Relaxed structures from a DFT study of Sb on P's site in InAl3P4 (P-43m)

They can include metastable forms and reference structures, such as a clean host or a free molecule. Learned potentials proposed many of the starting structures, and made any amorphous part.

A periodic cell (Al18In6P23Sb), relaxed in r2SCAN:
48
Lattice="-5.5794 -5.5794 5.5794 -5.5794 5.5794 5.5794 -5.5794 0 -11.1589" pbc="T T T"
P -7.08 1.455 -7.013
Al -8.258 -2.665 -5.712
In -11.152 0.001 -5.576
In -5.555 0.036 -5.6
Al -8.387 2.789 -5.564
Sb -9.708 -4.13 -4.13
P -6.998 -1.416 -4.136
P -9.696 1.45 -4.124
Al -5.581 -2.785 -2.789
Al -8.363 0.002 -2.791
Al -2.795 -0.013 -2.814
Al -11.138 2.786 -2.813
Al -5.551 2.758 -2.79
Al -11.285 -2.665 -2.679
P -4.118 -1.463 -1.464
P -12.574 1.454 -1.491
P -7.029 1.45 -1.456
P -7.003 -4.127 -1.424
P -9.707 -1.414 -1.423
P -9.704 4.072 -1.409
Al -8.364 -2.782 -0.004
In -11.156 0.037 0.036
In -5.576 -0.017 -0.016
Al -8.363 2.754 0.027
P -9.678 -4.124 1.443
P -4.128 1.46 1.413
P -12.567 -1.502 1.451
P -7.039 -1.446 1.451
P -9.694 1.456 1.496
P -7.029 4.106 1.456
Al -2.795 0.03 2.742
Al -5.59 -2.778 2.782
Al -8.363 -0.008 2.804
Al -5.574 2.763 2.771
Al -13.832 -0.134 2.907
P -7.07 -4.114 4.08
P -9.703 -1.459 4.121
P -4.129 -1.403 4.069
P -7.03 1.451 4.125
P -4.115 4.087 4.084
In -5.682 5.479 5.466
Al -8.369 -2.784 5.566
In -11.141 -0.014 5.603
Al -8.383 2.771 5.576
P -7.082 -1.408 7.026
P -9.72 1.469 7.044
P -7.066 4.091 7.035
Al -8.397 0.03 8.371

A periodic cell (Al18In6P23Sb, charge +2), relaxed in r2SCAN with forces of up to 0.12 eV/Å left:
48
Lattice="-5.5794 -5.5794 5.5794 -5.5794 5.5794 5.5794 -5.5794 0 -11.1589" pbc="T T T"
P -7.072 -1.463 -9.624
P -7.176 1.407 -6.923
Al -8.218 -2.619 -5.708
In -5.477 0.047 -5.617
Al -8.451 2.785 -5.501
P -6.916 -1.412 -4.168
P -9.742 1.429 -4.093
Sb -9.645 -3.857 -3.842
Al -8.316 -0.01 -2.873
Al -2.783 -0.013 -2.812
Al -5.56 2.748 -2.794
Al -11.133 2.787 -2.769
Al -11.662 -2.651 -2.663
P -9.64 -1.677 -1.684
P -4.092 -1.469 -1.477
P -12.585 1.44 -1.473
P -7.028 1.415 -1.477
P -15.284 -1.416 -1.41
P -9.66 4.073 -1.424
In -0.242 -0.113 -0.113
Al -8.302 -2.849 -0.014
In -11.162 -0.039 -0.019
In -5.56 -0.018 -0.028
Al -8.32 2.747 0.007
P -9.658 -4.106 1.445
P -12.579 -1.509 1.434
P -7.044 -1.435 1.418
P -9.661 1.392 1.411
P -4.155 1.473 1.451
P -7.02 4.123 1.456
Al -5.615 -2.758 2.766
Al -8.354 -0.018 2.792
Al -2.867 0.024 2.787
Al -11.104 2.764 2.752
Al -5.609 2.794 2.808
Al -13.768 -0.134 2.951
P -7.082 -4.062 4.114
P -9.719 -1.458 4.092
P -4.163 -1.436 4.1
P -7.043 1.451 4.137
P -12.494 1.436 4.156
Al -8.452 -2.772 5.568
In -11.094 -0.032 5.619
In -5.588 0.001 5.583
Al -8.374 2.782 5.583
P -7.202 -1.34 6.988
P -9.738 1.505 7.051
Al -8.447 0.088 8.386

A periodic cell (Al18In6P23Sb, charge +2, atomic moments summing to 1 μB), relaxed in r2SCAN:
48
Lattice="-5.5794 -5.5794 5.5794 -5.5794 5.5794 5.5794 -5.5794 0 -11.1589" pbc="T T T"
P -7.059 -1.467 -9.673
P -7.099 1.434 -6.976
Al -8.189 -2.653 -5.784
In -5.546 0.022 -5.592
Al -8.396 2.779 -5.543
Sb -9.654 -4.066 -4.074
P -7.008 -1.441 -4.125
P -9.704 1.442 -4.129
Al -8.373 -0.001 -2.8
Al -2.793 -0.017 -2.804
Al -5.551 2.747 -2.779
Al -11.12 2.78 -2.823
Al -11.381 -2.661 -2.64
P -15.25 -1.461 -1.473
P -9.705 -1.454 -1.455
P -4.117 -1.447 -1.455
P -12.55 1.436 -1.518
P -7.04 1.446 -1.464
P -7.019 -4.092 -1.445
P -9.703 4.077 -1.418
Al -8.379 -2.781 0.018
In -11.15 0.019 0.02
In -5.581 -0.004 -0.007
Al -8.346 2.749 0.029
P -12.556 -1.51 1.437
P -7.046 -1.438 1.447
P -4.132 1.47 1.435
P -9.684 -4.134 1.456
P -9.693 1.442 1.47
P -7.031 4.126 1.453
Al -5.598 -2.768 2.764
Al -8.362 0.001 2.798
Al -2.815 0.035 2.762
Al -11.123 2.796 2.781
Al -5.589 2.779 2.779
Al -13.747 -0.21 2.963
P -7.067 -4.086 4.095
P -9.705 -1.453 4.106
P -4.141 -1.425 4.079
P -7.029 1.457 4.13
In -5.749 5.438 5.414
Al -8.402 -2.775 5.572
In -11.128 -0.03 5.597
In -5.579 0.003 5.576
Al -8.374 2.786 5.563
P -7.091 -1.411 7.01
P -9.723 1.492 7.029
Al -8.397 0.039 8.344

A periodic cell (Al18In6P23Sb, charge +1, atomic moments summing to 0.5 μB), relaxed in r2SCAN with forces of up to 0.20 eV/Å left:
48
Lattice="-5.5794 -5.5794 5.5794 -5.5794 5.5794 5.5794 -5.5794 0 -11.1589" pbc="T T T"
P -7.061 -1.483 -9.671
P -7.081 1.446 -6.997
Al -8.244 -2.652 -5.749
In -11.152 0.01 -5.58
In -5.538 0.033 -5.587
Al -8.377 2.775 -5.546
Sb -9.674 -4.1 -4.1
P -7.004 -1.425 -4.14
P -9.698 1.447 -4.122
Al -8.362 -0.001 -2.798
Al -2.786 -0.016 -2.801
Al -5.545 2.749 -2.781
Al -11.124 2.777 -2.802
Al -11.344 -2.66 -2.681
P -7.032 -4.124 -1.46
P -15.24 -1.475 -1.477
P -4.119 -1.46 -1.462
P -12.572 1.448 -1.501
P -7.029 1.444 -1.455
P -9.709 -1.437 -1.449
P -9.704 4.057 -1.393
Al -8.368 -2.786 -0.007
In -11.152 0.032 0.026
In -5.571 -0.006 -0.007
Al -8.352 2.746 0.037
P -12.545 -1.516 1.441
P -7.043 -1.442 1.441
P -4.123 1.47 1.426
P -9.666 -4.121 1.454
P -9.693 1.447 1.49
P -7.026 4.115 1.462
Al -5.588 -2.765 2.766
Al -8.361 -0.007 2.804
Al -2.801 0.04 2.758
Al -11.154 2.793 2.781
Al -5.578 2.776 2.781
Al -13.826 -0.2 2.905
P -7.054 -4.086 4.103
P -9.707 -1.451 4.119
P -4.14 -1.4 4.064
P -7.031 1.461 4.127
In -5.728 5.429 5.436
Al -8.388 -2.767 5.574
In -11.156 -0.01 5.585
Al -8.381 2.776 5.576
P -7.094 -1.393 7.014
P -9.736 1.473 7.031
Al -8.396 0.047 8.355

A periodic cell (Al36In12P47Sb), relaxed in r2SCAN:
96
Lattice="5.5794 11.1589 5.5794 5.5794 5.5794 -11.1589 -5.5794 11.1589 -5.5794" pbc="T T T"
Sb 1.447 18.19 -15.289
P 1.448 15.237 -12.575
In 0 11.172 -11.166
In 0.003 16.757 -11.174
Al 2.782 19.53 -11.158
Al 2.798 13.924 -11.143
P 4.072 9.746 -9.711
P 1.458 12.618 -9.706
P -1.451 15.29 -9.722
P 4.126 15.283 -9.709
P 1.456 18.198 -9.703
P 4.121 20.867 -9.71
Al 2.756 11.174 -8.361
Al 5.574 13.948 -8.371
Al 0.016 13.96 -8.405
Al 2.79 16.735 -8.376
Al 5.575 19.53 -8.376
Al 2.782 22.312 -8.371
Al 5.576 25.099 -8.375
Al 5.444 8.486 -8.258
P -1.427 12.622 -7.096
P 4.062 7.041 -7.004
P 1.436 9.711 -7.03
P 7.019 9.741 -6.999
P 4.109 12.623 -7.041
P 1.455 15.283 -7.046
P 7.026 15.28 -7.036
P 4.116 18.2 -7.049
P 1.448 20.863 -7.036
P 7.025 20.865 -7.039
P 4.111 23.776 -7.044
Al -2.681 14.065 -5.713
In -0.007 5.593 -5.58
Al 2.752 8.381 -5.561
In -0.016 11.18 -5.577
In 5.559 11.19 -5.552
Al 8.343 13.93 -5.578
Al 2.784 13.953 -5.582
In 5.573 16.746 -5.587
In 0.026 16.769 -5.599
Al 2.794 19.535 -5.588
Al 8.354 19.527 -5.583
P 1.452 7.04 -4.12
P -1.417 9.659 -4.133
P 4.112 9.704 -4.124
P 1.454 12.62 -4.122
P 7.022 12.619 -4.104
P 9.666 15.25 -4.123
P -1.421 15.321 -4.141
P 4.122 15.285 -4.132
P 1.475 18.198 -4.136
P 7.029 18.197 -4.123
P 4.128 20.868 -4.138
Al 2.797 5.595 -2.824
Al 0.014 8.346 -2.781
Al 5.575 8.374 -2.795
Al 2.781 11.155 -2.789
Al -0.001 13.951 -2.796
Al 5.57 13.955 -2.785
Al 2.787 16.733 -2.797
Al 8.353 16.733 -2.795
Al 0 19.509 -2.815
Al 5.573 19.532 -2.793
Al 2.784 22.313 -2.805
Al -2.682 11.023 -2.681
P 1.449 4.167 -1.507
P -1.461 7.03 -1.461
P 4.117 7.043 -1.47
P 1.45 9.704 -1.452
P 4.109 12.621 -1.463
P 1.449 15.287 -1.458
P 7.021 15.287 -1.451
P -1.469 18.2 -1.468
P 4.114 18.197 -1.468
P 1.457 20.828 -1.493
P -1.439 12.616 -1.438
In 0.003 5.579 0.003
Al 2.787 8.368 -0.004
In 0.014 11.169 0.015
In 5.572 11.167 -0.006
Al 2.782 13.951 -0.003
Al 8.365 13.953 -0.006
In -0.009 16.747 -0.009
Al 2.783 19.52 -0.003
P 4.123 9.702 1.446
P 7.035 12.618 1.45
P 4.12 15.286 1.445
P 1.456 7.037 1.457
P 1.458 12.621 1.459
P 1.454 18.191 1.454
Al 2.783 5.576 2.784
Al 2.773 11.152 2.774
Al 5.576 13.948 2.776
Al 2.786 16.732 2.786
P 4.082 12.627 4.082
In 5.464 11.054 5.463

A periodic cell (Al36In12P47Sb, charge +1, atomic moments summing to 0.5 μB), relaxed in r2SCAN:
96
Lattice="5.5794 11.1589 5.5794 5.5794 5.5794 -11.1589 -5.5794 11.1589 -5.5794" pbc="T T T"
Al 2.896 16.566 -13.839
P 4.106 12.596 -12.629
P 1.438 15.218 -12.577
P 4.102 23.762 -12.632
In -0.009 16.737 -11.175
Al 2.769 19.505 -11.167
Al 2.792 13.909 -11.147
P 4.052 9.74 -9.729
P 1.444 12.606 -9.714
P 7.023 12.611 -9.712
P -1.467 15.273 -9.73
P 4.118 15.272 -9.714
P 1.441 18.182 -9.712
P 7.022 18.191 -9.712
P 4.107 20.851 -9.724
P 7.023 23.752 -9.712
Al 2.738 11.167 -8.368
Al 5.562 13.938 -8.379
Al 0.01 13.957 -8.414
Al 2.78 16.726 -8.386
Al 8.333 16.719 -8.401
Al 5.558 19.516 -8.387
Al 2.772 22.294 -8.379
Al 5.571 25.078 -8.377
Al 5.38 8.467 -8.272
P -1.427 12.606 -7.108
P 4.098 12.608 -7.051
P 1.448 15.275 -7.052
P 4.103 18.187 -7.056
P 9.651 18.207 -7.083
P 7.005 20.853 -7.051
P 4.099 23.76 -7.056
P 4.043 7.016 -7.004
P 1.428 9.691 -7.043
P 7.011 9.697 -7.04
P 7.015 15.273 -7.043
P 1.436 20.85 -7.046
Al -2.688 14.06 -5.755
In 10.995 16.611 -5.723
Al 2.738 8.37 -5.566
In -0.02 11.163 -5.588
In 5.541 11.166 -5.577
Al 2.772 13.943 -5.59
Al 8.325 13.915 -5.595
In 5.555 16.736 -5.596
In 0.01 16.759 -5.61
Al 2.781 19.524 -5.6
Al 8.325 19.52 -5.591
In 5.564 22.318 -5.594
P 1.438 7.021 -4.133
P -1.418 9.639 -4.141
P 4.105 9.689 -4.135
Sb -4.113 12.611 -4.124
P 1.445 12.602 -4.137
P 7.012 12.593 -4.122
P 9.659 15.241 -4.12
P -1.441 15.299 -4.15
P 4.112 15.27 -4.143
P 1.463 18.187 -4.138
P 7.013 18.183 -4.131
P 4.113 20.851 -4.146
Al 2.789 5.585 -2.836
Al 0.011 8.327 -2.785
Al 5.567 8.361 -2.803
Al 2.772 11.143 -2.8
Al -0.01 13.932 -2.811
Al 5.553 13.936 -2.798
Al 2.777 16.718 -2.806
Al 8.325 16.722 -2.796
Al -0.021 19.501 -2.822
Al 5.556 19.519 -2.801
Al 2.782 22.311 -2.824
P 1.433 4.16 -1.521
P 4.107 7.031 -1.48
P 1.444 9.689 -1.461
P 4.098 12.603 -1.474
P 1.437 15.27 -1.471
P 7.006 15.262 -1.465
P 4.102 18.179 -1.475
P 1.463 20.83 -1.487
P -1.448 12.602 -1.45
In -0.008 5.575 -0.009
Al 2.78 8.356 -0.015
In 0.005 11.148 0.003
In 5.563 11.155 -0.02
Al 2.77 13.934 -0.019
Al 8.355 13.937 -0.017
In -0.018 16.726 -0.018
In 5.56 16.731 -0.013
Al 2.78 19.498 -0.002
P 4.113 9.696 1.439
P 7.024 12.604 1.439
P 4.105 15.269 1.433
Al 2.767 5.569 2.765
Al 5.568 13.94 2.756
Al 2.777 16.714 2.778

A periodic cell (Al18In6P23Sb, charge +2), relaxed in HSE06 with forces of up to 0.16 eV/Å left:
48
Lattice="-5.5794 -5.5794 5.5794 -5.5794 5.5794 5.5794 -5.5794 0 -11.1589" pbc="T T T"
P -7.072 -1.466 -9.617
P -7.175 1.401 -6.915
Al -8.214 -2.62 -5.716
In -5.478 0.048 -5.609
Al -8.447 2.784 -5.496
P -6.923 -1.415 -4.165
P -9.738 1.424 -4.094
Sb -9.61 -3.831 -3.815
Al -8.321 -0.014 -2.866
Al -2.784 -0.015 -2.809
Al -5.558 2.749 -2.792
Al -11.125 2.784 -2.772
Al -11.664 -2.652 -2.66
P -9.644 -1.679 -1.688
P -4.1 -1.468 -1.474
P -12.576 1.437 -1.475
P -7.031 1.418 -1.48
P -6.924 -4.138 -1.429
P -15.273 -1.414 -1.405
P -9.666 4.074 -1.418
Al -8.312 -2.846 -0.017
In -11.159 -0.043 -0.026
In -5.567 -0.017 -0.027
Al -8.328 2.742 0.009
P -12.57 -1.506 1.431
P -7.047 -1.443 1.419
P -9.671 1.384 1.409
P -4.164 1.476 1.448
P -9.653 -4.104 1.451
P -7.025 4.115 1.457
Al -5.607 -2.757 2.763
Al -8.355 -0.019 2.79
Al -2.868 0.033 2.783
Al -11.103 2.764 2.75
Al -5.604 2.797 2.811
Al -13.767 -0.143 2.954
P -7.081 -4.055 4.109
P -9.716 -1.459 4.094
P -4.156 -1.431 4.097
P -7.045 1.453 4.133
In -5.839 5.446 5.447
Al -8.45 -2.772 5.572
In -11.101 -0.033 5.616
In -5.587 0.006 5.578
Al -8.374 2.786 5.581
P -7.198 -1.333 6.985
P -9.736 1.504 7.043
Al -8.446 0.092 8.384

A periodic cell (Al18In6P23Sb), relaxed in HSE06 with forces of up to 0.17 eV/Å left:
48
Lattice="-5.5794 -5.5794 5.5794 -5.5794 5.5794 5.5794 -5.5794 0 -11.1589" pbc="T T T"
P -7.069 1.457 -7.012
Al -8.261 -2.668 -5.702
In -11.149 -0.002 -5.578
In -5.552 0.026 -5.601
Al -8.385 2.787 -5.566
Sb -9.701 -4.121 -4.127
P -6.997 -1.415 -4.13
P -9.703 1.454 -4.126
Al -5.577 -2.788 -2.789
Al -8.369 0.006 -2.794
Al -2.797 -0.008 -2.814
Al -11.143 2.787 -2.81
Al -5.552 2.761 -2.79
Al -11.277 -2.668 -2.688
P -4.119 -1.459 -1.463
P -7.031 1.449 -1.459
P -12.577 1.455 -1.483
P -7.003 -4.126 -1.422
P -9.706 -1.416 -1.422
P -9.697 4.075 -1.417
Al -8.366 -2.783 0.001
In -11.158 0.029 0.035
In -5.576 -0.011 -0.016
Al -8.363 2.757 0.025
P -9.686 -4.127 1.44
P -7.036 -1.443 1.449
P -4.126 1.456 1.418
P -12.574 -1.498 1.456
P -9.697 1.452 1.487
P -7.03 4.11 1.456
Al -2.791 0.029 2.749
Al -5.589 -2.78 2.78
Al -8.364 -0.005 2.801
Al -5.575 2.763 2.77
Al -13.837 -0.121 2.9
P -7.067 -4.118 4.084
P -9.701 -1.457 4.123
P -4.126 -1.409 4.072
P -7.03 1.45 4.128
P -4.118 4.088 4.086
In -5.685 5.472 5.463
Al -8.37 -2.786 5.569
In -11.142 -0.013 5.601
Al -8.386 2.77 5.577
P -7.079 -1.407 7.026
P -9.72 1.462 7.043
P -7.066 4.093 7.032
Al -8.393 0.03 8.372

A periodic cell (Al18In6P23Sb, charge +1, net moment 1 μB), relaxed in HSE06 with forces of up to 0.14 eV/Å left:
48
Lattice="-5.5794 -5.5794 5.5794 -5.5794 5.5794 5.5794 -5.5794 0 -11.1589" pbc="T T T"
P -7.063 -1.478 -9.668
P -7.08 1.442 -6.996
Al -8.241 -2.652 -5.755
In -11.15 0.01 -5.58
In -5.539 0.023 -5.59
Al -8.374 2.777 -5.545
Sb -9.65 -4.075 -4.078
P -7.006 -1.43 -4.139
P -9.698 1.449 -4.126
Al -8.362 0.004 -2.802
Al -2.793 -0.014 -2.809
Al -11.121 2.777 -2.802
Al -5.546 2.752 -2.785
Al -11.354 -2.66 -2.681
P -7.022 -4.124 -1.451
P -15.243 -1.466 -1.47
P -4.121 -1.457 -1.462
P -9.704 -1.447 -1.461
P -12.567 1.447 -1.497
P -7.029 1.446 -1.458
P -9.697 4.064 -1.404
Al -8.369 -2.79 -0.006
In -11.147 0.017 0.02
In -5.579 -0.007 -0.011
Al -8.352 2.749 0.032
P -9.676 -4.127 1.447
P -12.551 -1.511 1.444
P -7.047 -1.441 1.44
P -4.132 1.47 1.425
P -9.696 1.443 1.478
P -7.024 4.121 1.456
Al -5.59 -2.763 2.762
Al -8.364 -0.002 2.8
Al -2.811 0.044 2.761
Al -11.15 2.788 2.779
Al -5.582 2.78 2.779
Al -13.817 -0.187 2.908
P -7.064 -4.082 4.098
P -9.707 -1.452 4.115
P -4.139 -1.404 4.066
P -7.029 1.46 4.129
In -5.764 5.414 5.409
Al -8.396 -2.764 5.577
In -11.146 -0.009 5.585
Al -8.385 2.777 5.573
P -7.094 -1.393 7.013
P -9.732 1.473 7.033
Al -8.391 0.052 8.355

A periodic cell (Al18In6P23Sb, charge +2, net moment 2 μB), relaxed in HSE06:
48
Lattice="-5.5794 -5.5794 5.5794 -5.5794 5.5794 5.5794 -5.5794 0 -11.1589" pbc="T T T"
P -7.059 -1.464 -9.663
P -7.106 1.428 -6.972
Al -8.176 -2.655 -5.797
In -5.548 0.028 -5.581
Al -8.399 2.777 -5.539
Sb -9.65 -4.049 -4.055
P -7.018 -1.45 -4.122
P -9.702 1.429 -4.132
Al -8.372 0.002 -2.794
Al -2.789 -0.016 -2.799
Al -5.554 2.745 -2.777
Al -11.113 2.776 -2.834
Al -11.388 -2.66 -2.632
P -7.029 -4.088 -1.456
P -15.24 -1.459 -1.475
P -9.708 -1.454 -1.456
P -4.114 -1.449 -1.455
P -12.541 1.432 -1.526
P -7.037 1.442 -1.459
P -9.718 4.084 -1.416
Al -8.384 -2.779 0.017
In -11.136 0.026 0.021
In -5.58 -0.007 -0.008
Al -8.347 2.752 0.023
P -12.546 -1.51 1.427
P -7.046 -1.442 1.446
P -4.14 1.471 1.433
P -9.678 -4.132 1.463
P -9.687 1.451 1.474
P -7.035 4.122 1.454
Al -5.595 -2.767 2.761
Al -8.361 0.001 2.796
Al -2.824 0.039 2.761
Al -11.119 2.799 2.781
Al -5.587 2.781 2.781
Al -13.733 -0.231 2.968
P -7.063 -4.079 4.098
P -9.706 -1.456 4.104
P -4.145 -1.427 4.088
P -7.034 1.46 4.125
In -5.754 5.424 5.405
Al -8.404 -2.774 5.577
In -11.135 -0.036 5.591
In -5.585 0.009 5.575
Al -8.37 2.789 5.564
P -7.089 -1.411 7.012
P -9.73 1.492 7.017
Al -8.399 0.046 8.335

A periodic cell (Al18In6P23Sb, charge +2), relaxed in DD-RSH-CAM with forces of up to 0.15 eV/Å left:
48
Lattice="-5.5794 -5.5794 5.5794 -5.5794 5.5794 5.5794 -5.5794 0 -11.1589" pbc="T T T"
P -7.074 -1.468 -9.614
P -7.181 1.403 -6.914
Al -8.213 -2.62 -5.719
In -5.478 0.05 -5.611
Al -8.449 2.785 -5.494
P -6.925 -1.416 -4.165
P -9.737 1.425 -4.091
Sb -9.611 -3.832 -3.814
Al -8.321 -0.014 -2.865
Al -2.784 -0.015 -2.808
Al -5.558 2.748 -2.792
Al -11.124 2.784 -2.772
Al -11.669 -2.65 -2.659
P -9.643 -1.682 -1.692
P -4.097 -1.471 -1.477
P -12.575 1.438 -1.478
P -7.033 1.42 -1.481
P -6.926 -4.137 -1.431
P -15.27 -1.415 -1.407
P -9.663 4.07 -1.419
Al -8.313 -2.845 -0.018
In -11.156 -0.045 -0.028
In -5.566 -0.017 -0.027
Al -8.328 2.741 0.01
P -12.57 -1.509 1.433
P -7.049 -1.444 1.42
P -9.669 1.386 1.412
P -4.162 1.479 1.449
P -9.65 -4.102 1.454
P -7.027 4.113 1.459
Al -11.104 2.764 2.75
Al -5.608 -2.757 2.763
Al -8.355 -0.019 2.79
Al -2.868 0.034 2.781
Al -5.604 2.798 2.812
Al -13.766 -0.147 2.954
P -7.083 -4.053 4.108
P -9.715 -1.461 4.091
P -4.154 -1.433 4.093
P -7.047 1.455 4.132
In -5.833 5.452 5.453
Al -8.45 -2.772 5.572
In -11.101 -0.034 5.617
In -5.587 0.005 5.578
Al -8.373 2.786 5.581
P -7.203 -1.332 6.987
P -9.735 1.508 7.045
Al -8.447 0.094 8.385

A periodic cell (Al18In6P23Sb), relaxed in DD-RSH-CAM with forces of up to 0.13 eV/Å left:
48
Lattice="-5.5794 -5.5794 5.5794 -5.5794 5.5794 5.5794 -5.5794 0 -11.1589" pbc="T T T"
P -7.08 1.455 -7.013
Al -8.258 -2.665 -5.712
In -11.152 0.001 -5.576
In -5.555 0.036 -5.6
Al -8.387 2.789 -5.564
Sb -9.708 -4.13 -4.13
P -6.998 -1.416 -4.136
P -9.696 1.45 -4.124
Al -5.581 -2.785 -2.789
Al -8.363 0.002 -2.791
Al -2.795 -0.013 -2.814
Al -11.138 2.786 -2.813
Al -5.551 2.758 -2.79
Al -11.285 -2.665 -2.679
P -4.118 -1.463 -1.464
P -12.574 1.454 -1.491
P -7.029 1.45 -1.456
P -7.003 -4.127 -1.424
P -9.707 -1.414 -1.423
P -9.704 4.072 -1.409
Al -8.364 -2.782 -0.004
In -11.156 0.037 0.036
In -5.576 -0.017 -0.016
Al -8.363 2.754 0.027
P -9.678 -4.124 1.443
P -4.128 1.46 1.413
P -12.567 -1.502 1.451
P -7.039 -1.446 1.451
P -9.694 1.456 1.496
P -7.029 4.106 1.456
Al -2.795 0.03 2.742
Al -5.59 -2.778 2.782
Al -8.363 -0.008 2.804
Al -5.574 2.763 2.771
Al -13.832 -0.134 2.907
P -7.07 -4.114 4.08
P -9.703 -1.459 4.121
P -4.129 -1.403 4.069
P -7.03 1.451 4.125
P -4.115 4.087 4.084
In -5.682 5.479 5.466
Al -8.369 -2.784 5.566
In -11.141 -0.014 5.603
Al -8.383 2.771 5.576
P -7.082 -1.408 7.026
P -9.72 1.469 7.044
P -7.066 4.091 7.035
Al -8.397 0.03 8.371

A periodic cell (Al18In6P23Sb, charge +1, net moment 1 μB), relaxed in DD-RSH-CAM with forces of up to 0.13 eV/Å left:
48
Lattice="-5.5794 -5.5794 5.5794 -5.5794 5.5794 5.5794 -5.5794 0 -11.1589" pbc="T T T"
P -7.066 -1.48 -9.665
P -7.084 1.444 -6.997
Al -8.239 -2.65 -5.758
In -11.15 0.009 -5.58
In -5.538 0.025 -5.591
Al -8.376 2.777 -5.544
Sb -9.649 -4.075 -4.077
P -7.008 -1.431 -4.137
P -9.696 1.45 -4.124
Al -8.362 0.003 -2.802
Al -2.792 -0.014 -2.809
Al -11.121 2.777 -2.803
Al -5.546 2.751 -2.785
Al -11.357 -2.659 -2.68
P -7.025 -4.122 -1.453
P -15.239 -1.469 -1.474
P -4.118 -1.46 -1.465
P -9.702 -1.449 -1.463
P -12.568 1.449 -1.501
P -7.031 1.448 -1.459
P -9.695 4.06 -1.404
Al -8.369 -2.789 -0.006
In -11.147 0.018 0.02
In -5.578 -0.008 -0.012
Al -8.352 2.748 0.034
P -9.673 -4.125 1.449
P -12.551 -1.515 1.446
P -7.049 -1.442 1.442
P -4.131 1.472 1.427
P -9.694 1.445 1.481
P -7.026 4.119 1.458
Al -5.591 -2.762 2.762
Al -8.364 -0.002 2.801
Al -2.811 0.045 2.76
Al -11.151 2.788 2.779
Al -5.582 2.78 2.78
Al -13.815 -0.191 2.91
P -7.066 -4.079 4.095
P -9.705 -1.454 4.113
P -4.137 -1.405 4.062
P -7.031 1.462 4.127
In -5.763 5.414 5.41
Al -8.396 -2.764 5.577
In -11.147 -0.009 5.584
Al -8.385 2.777 5.574
P -7.098 -1.393 7.016
P -9.731 1.476 7.035
Al -8.393 0.053 8.355

A periodic cell (Al18In6P23Sb, charge +2, net moment 2 μB), relaxed in DD-RSH-CAM:
48
Lattice="-5.5794 -5.5794 5.5794 -5.5794 5.5794 5.5794 -5.5794 0 -11.1589" pbc="T T T"
P -7.062 -1.467 -9.66
P -7.11 1.43 -6.972
Al -8.176 -2.655 -5.8
In -5.548 0.029 -5.582
Al -8.4 2.778 -5.538
Sb -9.645 -4.048 -4.053
P -7.02 -1.452 -4.121
P -9.7 1.431 -4.13
Al -8.372 0.001 -2.795
Al -2.788 -0.016 -2.799
Al -5.553 2.744 -2.777
Al -11.112 2.777 -2.834
Al -11.391 -2.66 -2.631
P -7.033 -4.085 -1.46
P -15.237 -1.462 -1.477
P -9.706 -1.457 -1.459
P -4.111 -1.452 -1.457
P -12.542 1.434 -1.529
P -7.039 1.444 -1.461
P -9.716 4.079 -1.416
Al -8.384 -2.779 0.017
In -11.136 0.026 0.021
In -5.58 -0.007 -0.008
Al -8.348 2.751 0.025
P -12.546 -1.514 1.429
P -7.048 -1.443 1.448
P -4.138 1.475 1.434
P -9.675 -4.131 1.466
P -9.685 1.452 1.478
P -7.036 4.12 1.456
Al -5.596 -2.767 2.762
Al -8.361 0 2.798
Al -2.824 0.041 2.76
Al -11.119 2.799 2.78
Al -5.587 2.782 2.782
Al -13.734 -0.233 2.968
P -7.066 -4.077 4.095
P -9.704 -1.459 4.102
P -4.142 -1.427 4.083
P -7.035 1.462 4.123
In -5.752 5.427 5.408
Al -8.403 -2.774 5.577
In -11.135 -0.035 5.591
In -5.585 0.008 5.575
Al -8.369 2.789 5.564
P -7.093 -1.411 7.014
P -9.728 1.496 7.019
Al -8.401 0.047 8.336
